Simulation summary

(110) face of silicon in which every outermost atom carries one hydrogen atom, reaction Si-H* + RuCp2 → Si-Ru(C5H5)* + CpH (RuCp2 = bis(cyclopentadienyl)ruthenium), 1.25 nm² periodic slab model
functional: r2SCAN+rVV10
remark: other bonds change too
final-state (FS) bond length of the new Ru–Si bond: 2.47 Å